Simulation summary

formula, symmetry, system, method, remark, result
cubic RhCoAl2, "Fm-3m, #225", -, r²SCAN, -, volume 12.3 Å^3/atom
tetragonal RbLiZnSe2, "I-4m2, #119", "neutral Zn_{Li} defect, 25-atom cell, from the pure elements", PBEsol+D3(BJ), doubtful: it includes the strain energy of another functional's geometry, defect formation enthalpy ΔH_f 3.08 eV
LaZn5Ga2, Immm, -, GGA-PBEsol, -, density of states N(E) averaged over approximately E_F ± 0.2 eV 0.297 states/eV per atom
TaNi6Cu5, P2/m, "neutral Ta-on-Cu antisite (next to 3 Cu, 8 Ni and 1 Ta), 24-atom cell, from the pure elements", GGA-PBEsol, -, defect formation enthalpy ΔH_f -0.61 eV
tetragonal CaPd4Sn2 (1 0 1), "I4/mcm, #140", 11.6 Å film, DFT-LDA, -, electron work function 4.20 eV
eta-Mn3N2, I4/mmm, "(110) surface, 4.0 Å film", r²SCAN, not the ground state, magnetization M 2.50 μB/atom
Ag3PO4, R3c, -, mBJ, -, calculated bandgap energy 2.01 eV
rhombohedral CoAg2Al2, "R3m, #160", -, PBEsol+DMFT, -, maximum long-time d-shell magnetic moment in the paramagnetic phase 0.625 Bohr magnetons; largest equal-time local magnetic moment of any d shell 1.531 Bohr magnetons